GaInBAs3 (space group P1), neutral indium antisite on the gallium site (In(Ga)) (site 1 of 2), 24-site supercell, all Δμ = 0 relative to the elemental phases; HSE06 hybrid DFT (remark: doubtful: it includes the strain energy of another functional's geometry); E_f: 0.29 eV
Zr5Ge2Sb (space group Fmmm), neutral zirconium antisite on the germanium site (Zr(Ge)), 32-site supercell, all Δμ = 0 relative to the elemental phases; HSE06 hybrid DFT (remark: doubtful: it includes the strain energy of another functional's geometry); E_f: 3.47 eV
SrPb2Ti3O9 (space group Pm), neutral O vacancy (site 6 of 9), 30-atom cell, from the pure elements; DFT (PBEsol); E_f: 4.96 eV
Ti-Mo compound Ti5Mo3 (space group Pmm2), neutral molybdenum antisite on the titanium site (Mo(Ti)) (site 4 of 4), supercell size: 32 atoms, chemical potential limit: Mo-rich; HSE06 hybrid DFT (remark: doubtful: it includes the strain energy of another functional's geometry); E_f: 0.04 eV
LaSnSe (space group I4/mmm), neutral Sn vacancy, 30-atom cell, from the pure elements; r2SCAN meta-GGA; E_f: 1.01 eV
TaIrSi (tantalum iridium silicide) (space group Pnma), neutral iridium antisite on the silicon site (Ir(Si)), 24-site supercell, all Δμ = 0 relative to the elemental phases; r2SCAN+SOC (remark: doubtful: it includes the strain energy of another functional's geometry); E_f: 2.24 eV
Ruddlesden-Popper Mn2Sr3O7, neutral vacancy on the oxygen sublattice (V(O)) (site 2 of 3), 48-site supercell, all Δμ = 0 relative to the elemental phases; r2SCAN meta-GGA (remark: not the ground state); E_f: 3.08 eV
Sn2CuSeS3 (space group R-3m), neutral tin antisite on the sulfur site (Sn(S)), 28-site supercell, all Δμ = 0 relative to the elemental phases; HSE06 hybrid DFT (remark: doubtful: it includes the strain energy of another functional's geometry); E_f: 1.13 eV
YSc5AlN7 (yttrium scandium aluminum nitride) (space group Cm), neutral yttrium antisite on the scandium site (Y(Sc)) (site 4 of 5), 28-site supercell, all Δμ = 0 relative to the elemental phases; HSE06 hybrid DFT (remark: doubtful: it includes the strain energy of another functional's geometry); E_f: 0.92 eV
PbCd2Hg2Se5 (space group P1), neutral Hg vacancy (site 2 of 2), 30-atom cell, from the pure elements; DFT (PBEsol); E_f: 1.73 eV
ordered CdS0.875Se0.125 (space group R3m), neutral cadmium self-interstitial (Cd(i)), 48-site supercell, all Δμ = 0 relative to the elemental phases; MS0 (remark: doubtful: it includes the strain energy of another functional's geometry); E_f: 2.65 eV
ordered Sc0.5In0.25Al0.25N (space group P4/mmm), neutral scandium antisite on the aluminum site (Sc(Al)), 32-site supercell, all Δμ = 0 relative to the elemental phases; r2SCAN+rVV10 (remark: doubtful: it includes the strain energy of another functional's geometry); E_f: -2.29 eV